Computed values

We ran G0W0 from r2SCAN on Na₂Pb₃S₄ in R3̄m and found that its calculated G₀W₀ gap is 1.67 eV.
When TiGeO₄ in P4̄2₁m is calculated with G0W0 from r2SCAN, the calculated G₀W₀ gap is 3.51 eV.
We ran G0W0 from r2SCAN on zinc-blende BeTe and found that its calculated G₀W₀ gap is 3.24 eV. When it is measured, the band gap is 2.8 eV.
We ran G0W0 from r2SCAN on KLaTe2 in R-3m and found that its calculated G₀W₀ gap is 2.67 eV.
When double perovskite Ba₂InTaO₆ is calculated with G0W0 from r2SCAN, the calculated G₀W₀ gap is 6.42 eV.
When SmBi₂O₄Br in P4/mmm is calculated with G0W0 from r2SCAN (remark: 4f levels left out), the calculated G₀W₀ gap is 2.58 eV.
We ran G0W0 from r2SCAN on tetragonal SrSnO₃ and found that its calculated G₀W₀ gap is 4.18 eV. In experiments on SrSnO3 (orthorhombic perovskite, Pnma), the band gap is 4.27 eV (indirect).
We ran G0W0 from r2SCAN on t-BaSnF₄ and found that its calculated G₀W₀ gap is 6.04 eV.